KLaTi2O6 (space group Amm2); LDA (remark: doubtful); hole effective mass (harmonic mean over directions) 1.137 m_0
NaLiGeTeO₆ (space group R3, no. 146), -1% biaxial strain in the (0001) plane; PBEsol (remark: doubtful); hole effective mass (harmonic mean over directions) 5.502 m_0
HfSn₂S₅Se (space group Cm, no. 8), at 1.5 GPa; TASK; hole effective mass (harmonic mean over directions) 0.655 m_0
C₆H₃Cl₂NO₂ (space group P2₁/m, no. 11), at 4 GPa; r2SCAN+D4 (remark: doubtful); hole effective mass (harmonic mean over directions) 3.370 m_0
Nb₃VS₁₀ (space group Pm, no. 6); TASK; hole effective mass (harmonic mean over directions) 1.395 m_0
Mg₄ZnSSe₄ (space group P1, no. 1), -3% uniaxial strain along [001]; GLLB-SC; hole effective mass (harmonic mean over directions) 0.638 m_0
M'-YTaO4 (space group P2/c); optB88-vdW; hole effective mass (harmonic mean over directions) 1.979 m_0
HfZrTi₂O₈ (space group Pm, no. 6); PBEsol; hole effective mass (harmonic mean over directions) 1.886 m_0
C₁₈H₁₂P₄ (space group P1̄, no. 2), at 1 GPa; rVV10; hole effective mass (harmonic mean over directions) 0.792 m_0
SrZnC₂O₆ (space group R3̄, no. 148); r2SCAN; hole effective mass (harmonic mean over directions) 2.710 m_0
HgAlInS₂Te₂ (space group C2, no. 5); mBJ; hole effective mass (harmonic mean over directions) 0.469 m_0
ilmenite-type magnesium metagermanate, -1% uniaxial strain along [1-100]; r2SCAN (remark: doubtful); hole effective mass (harmonic mean over directions) 1.664 m_0
CsAgF6 (space group R-3); r2SCAN (remark: doubtful); hole effective mass (harmonic mean over directions) 7.543 m_0
RbNaBi₂Ti₄O₁₂ (space group Amm2, no. 38); PBEsol (remark: doubtful); hole effective mass (harmonic mean over directions) 1.500 m_0
C₆H₁₁NS₅ (space group P1, no. 1); r2SCAN+D3(BJ) (remark: doubtful); hole effective mass (harmonic mean over directions) 3.300 m_0
BePb3S4 (space group I-42m); AM05; hole effective mass (harmonic mean over directions) 0.478 m_0
CdSiO3 (space group P21/c), +2% uniaxial strain along [010]; HSEsol (remark: doubtful); hole effective mass (harmonic mean over directions) 2.915 m_0
Sr₂AgO₂I (space group R3̄m, no. 166); PBEsol; hole effective mass (harmonic mean over directions) 0.657 m_0; GH 18.34 GPa; E_VRH 49.00 GPa; C11 80.57 GPa; C12 39.84 GPa
PbTi2SnO6 (space group Amm2), -1% uniaxial strain along [100]; r2SCAN (remark: doubtful); hole effective mass (harmonic mean over directions) 0.610 m_0
C₂As₂F₁₂N₂Te₄ (space group P2₁/c, no. 14), at 2 GPa; MS0 (remark: doubtful); hole effective mass (harmonic mean over directions) 3.384 m_0
ScHfNO₂ (space group I2₁2₁2₁, no. 24), +2% biaxial strain in the (001) plane, other dimensions held; mBJ; hole effective mass (harmonic mean over directions) 1.121 m_0
InAl₄As₄Sb (space group I4̄m2, no. 119), +2.4% biaxial strain in the (001) plane, other dimensions held; LAK; hole effective mass (harmonic mean over directions) 0.240 m_0
XeF3 (space group P21/c); r2SCAN+D3(BJ) (remark: doubtful); hole effective mass (harmonic mean over directions) 5.956 m_0
C₂₂H₁₂S₂ (space group P2₁, no. 4), +3% shear strain between [010] and [100]; PBEsol+D3 (remark: doubtful: the cells may differ in a second way, such as a distortion that only some of them made, so their differences needn't come from the stated change); hole effective mass (harmonic mean over directions) 1.593 m_0
Ba₃SrPd₂O₆ (space group C2, no. 5); mBEEF (remark: doubtful); hole effective mass (harmonic mean over directions) 2.058 m_0
IrSbP (space group P2₁/c, no. 14); HSE06 (remark: doubtful); hole effective mass (harmonic mean over directions) 0.333 m_0
half-Heusler TiPtGe (space group F-43m), +0.75% uniaxial strain along [110]; TASK; hole effective mass (harmonic mean over directions) 0.576 m_0
Ba3MoO6 (space group C2/m); SCAN+rVV10; hole effective mass (harmonic mean over directions) 1.849 m_0
SrMg₂P₂O₈ (space group P3̄, no. 147); r2SCAN (remark: doubtful); hole effective mass (harmonic mean over directions) 4.843 m_0
Sn2Mg3S4Se (space group R3m); r2SCAN; hole effective mass (harmonic mean over directions) 2.082 m_0
Rb2GeBr2I2 (space group I4/mmm), -1% biaxial strain in the (001) plane; r2SCAN; hole effective mass (harmonic mean over directions) 0.153 m_0; total energy per atom referenced to zero strain 1.222 meV atom⁻¹; average in-plane stress (tensile positive) -0.481 GPa
C₁₆H₈F₆O₆S₂ (space group P1̄, no. 2), at 1 GPa; HSE06+D3 (remark: doubtful); hole effective mass (harmonic mean over directions) 2.604 m_0